First-principles data

Task: estimate the TASK result for Ge1 Li2 Mo1 O6 (#146).
Answer: calculated excess of the least direct gap over the band gap in TASK 0.28 eV

Task: estimate the TASK result for N1 O4 P1 W1 (#9).
Answer: calculated excess of the least direct gap over the band gap in TASK 0.08 eV

Q: What does TASK give for silver(I) cyanide (#160)?
A: The calculated excess of the least direct gap over the band gap in TASK is 0.58 eV.

Task: estimate the TASK result for lithium bisulfide (#9).
Answer: calculated excess of the least direct gap over the band gap in TASK 0.00 eV